First-principles data

## a 4-atom Bi cluster on monolayer 1T-PtSe2, unreacted with the surface
HSE06+D3(BJ)//r2SCAN+rVV10 results
remark: the same calculation in r2SCAN+rVV10 missed its lab check
relative energy of the upright or heaped isomer with respect to the flat-lying isomer: -1.22 eV

## Pt ad-cluster of 5 atoms on Rh(111), no reaction with the surface
PBEsol results
remark: the same calculation in r2SCAN+rVV10 missed its lab check; a larger cell may hold a lower, longer shape
relative energy of the upright or heaped isomer with respect to the flat-lying isomer: 0.99 eV

## a 6-atom Zn cluster on α-cristobalite SiO2(101) with 4.9 single silanols per nm², unreacted with the surface
rev-vdW-DF2 results
remark: the same calculation in r2SCAN+rVV10 missed its lab check; the flat form isn't level
relative energy of the upright or heaped isomer with respect to the flat-lying isomer: -0.22 eV

## 6-atom Nb cluster on the bare TiC(100) surface, no reaction with the surface
RPBE results
remark: the same calculation in r2SCAN+rVV10 missed its lab check
relative energy of the upright or heaped isomer with respect to the flat-lying isomer: 0.99 eV

## Pd_n (n = 6) on O-precovered W(110) (½ ML O in threefold hollows, 2×1 periodicity), no reaction with the surface
PBEsol results
remark: the same calculation in r2SCAN+rVV10 missed its lab check; a larger cell may hold a lower, longer shape; the flat form isn't level
relative energy of the upright or heaped isomer with respect to the flat-lying isomer: 1.21 eV

## Zn_n cluster (n = 5) on a clean wurtzite ZnO(10-10) slab, no reaction with the surface
rev-vdW-DF2 results
remark: the same calculation in r2SCAN+rVV10 missed its lab check
relative energy of the upright or heaped isomer with respect to the flat-lying isomer: 0.05 eV

## 6-atom Bi cluster on the bare ZrN(100) surface, no reaction with the surface
RPBE results
remark: the same calculation in r2SCAN+rVV10 missed its lab check; the program warned about an electronic state; the flat form isn't level
relative energy of the upright or heaped isomer with respect to the flat-lying isomer: -0.28 eV

## Fe ad-cluster of 6 atoms on Ir(111), no reaction with the surface
r2SCAN+rVV10 results
remark: this method missed its lab check; the program warned about an electronic state; its magnetic state differs between methods
relative energy of the upright or heaped isomer with respect to the flat-lying isomer: 1.03 eV

## a 2-atom Ni cluster on β-Si3N4(10-10) with 4.5 NH2 and 4.5 NH per nm², unreacted with the surface
HSE06+D3(BJ)//r2SCAN+rVV10 results
remark: the same calculation in r2SCAN+rVV10 missed its lab check; may include a change of the surface itself; an atom lies within the surface; a lower flat form between the capping groups may have been missed; rests on an intact structure that is metastable against reacting with the surface
relative energy of the upright or heaped isomer with respect to the flat-lying isomer: 0.09 eV

## a 2-atom Pt cluster on monolayer MoSe2, unreacted with the surface
r2SCAN+rVV10 results
remark: this method missed its lab check; the flat form isn't level
relative energy of the upright or heaped isomer with respect to the flat-lying isomer: 0.35 eV

## a 4-atom Sb cluster on Ru(0001), with a quarter layer of O in hcp hollows (2×2), unreacted with the surface
r2SCAN+rVV10 results
remark: this method missed its lab check; the slab's magnetism may be an artefact
relative energy of the upright or heaped isomer with respect to the flat-lying isomer: 1.85 eV

## supported 3-atom Mg cluster on adsorbate-free C54-TiSi2(001), no reaction with the surface
RPBE results
remark: the same calculation in r2SCAN+rVV10 missed its lab check; rests on an intact structure that is metastable against reacting with the surface; the thin slab distorts; the surface is metastable, as it has a lower form
relative energy of the upright or heaped isomer with respect to the flat-lying isomer: 1.15 eV

## 6-atom Zn nanocluster on ML h-BN, no reaction with the surface
PBEsol results
remark: the same calculation in r2SCAN+rVV10 missed its lab check; a larger cell may hold a lower, longer shape
relative energy of the upright or heaped isomer with respect to the flat-lying isomer: -0.30 eV

## 4-atom Bi nanocluster on a bare rutile TiO2(110) support, no reaction with the surface
HSE06+D3(BJ)//r2SCAN+rVV10 results
remark: the same calculation in r2SCAN+rVV10 missed its lab check; depends on the slab's thickness
relative energy of the upright or heaped isomer with respect to the flat-lying isomer: -0.47 eV

## Pd ad-cluster of 6 atoms on Pt(111), no reaction with the surface
RPBE results
remark: the same calculation in r2SCAN+rVV10 missed its lab check
relative energy of the upright or heaped isomer with respect to the flat-lying isomer: 0.69 eV

## a 6-atom Co cluster on bare α-MoO3(010), unreacted with the surface
PBEsol results
remark: the same calculation in r2SCAN+rVV10 missed its lab check; an atom lies within the surface; may include a change of the surface itself; the flat form isn't level
relative energy of the upright or heaped isomer with respect to the flat-lying isomer: -0.17 eV